Within harmonic transition-state theory on optB88-vdW//rev-vdW-DF2, the reaction Rh(CH2CHCHCH2)(Cp)* → Rh(CH2CHCCH2)(Cp)* + H* on Rh(111) precovered with 7.6 CO per nm² (1.57 nm² cell) (remark: the same calculation in rev-vdW-DF2 missed its lab check on clean surfaces' barriers; an adsorbate's ring lies on the surface, and has nearly left its metal; may be too fast, as any rise to the separated fragments isn't counted) is found to have a log10 k_fwd (s⁻¹) at 200 °C of 0.2, a log10 k_fwd (s⁻¹) at 300 °C of 2.5 and a log10 k_fwd (s⁻¹) at 400 °C of 4.1.
the dissociation of adsorbed CCCHCO into adsorbed CCHCC and O on Ir(100) was studied in harmonic transition-state theory on r2SCAN+rVV10//rev-vdW-DF2 (remark: the same calculation in rev-vdW-DF2 missed its lab check on barriers), where its log10 k_fwd (s⁻¹) at 200 °C equals 0.2, its log10 k_fwd (s⁻¹) at 300 °C equals 2.3, its log10 k_fwd (s⁻¹) at 400 °C equals 3.8 and its log10 of the reverse reaction rate per site in s⁻¹ at unit coverages and 300 °C equals 3.8.